Crystal; Symmetry; Method; Ba 5p PDOS per atom integrated over occupied states; Ba 5p-band center vs. VBM (occupied states) [eV]; Ti 3d PDOS per atom integrated over occupied states; Ti 3d-band center vs. VBM (occupied states) [eV]; Ta 5d PDOS per atom integrated over occupied states; Ta 5d-band center vs. VBM (occupied states) [eV]
Ba3TiTa4O15; P4/mbm; DFT (r2SCAN); 5.9; -10.81; 1.9; -3.17; 2.3; -4.08